First-principles data

intermetallic Nb2Rh(1 0 1) (I4/mcm, no. 140), thickness t = 10.0 Å by PET-MAD-S 1.6 (machine-learned potential) → surface energy 2.40 J/m²